DFT results

Task: estimate the transition-state theory on rev-vdW-DF2//r²SCAN+rVV10 result for the reaction Mo(CO)6 → Mo(CO)5* + CO on bare amorphous HfO2 substrate (1.19 nm² cell, gas at 10 Pa) (remark: this method missed its lab check on sticking probabilities; one patch of a glass that a learned potential made).
Answer: log10 of the net rate per site in s⁻¹ at 150 °C, ignoring competing reactions -2.9, log10 of the net rate per site in s⁻¹ at 250 °C, ignoring competing reactions -2.6, log10 of the net rate per site in s⁻¹ at 350 °C, ignoring competing reactions -2.3 and log10 of the net rate per site in s⁻¹ at 450 °C, ignoring competing reactions -2.1

Q: What does RPBE//r²SCAN+rVV10 give for the reaction C4H7O2* → C3H7* + CO2 at a full inhibitor layer of butanoic acid (bound by nPrCOOH → C4H7O2* + ½ H2; 5.6 per nm²) on clean TiN (100) facet (1.78 nm² cell) (remark: r2SCAN+rVV10 missed its lab check on layers' densities and losses)?
A: The energy of reaction to the adsorbed products is 2.82 eV, the ΔE_rxn to the separated products is 1.92 eV and the ΔE_des (gaseous product) is -0.90 eV.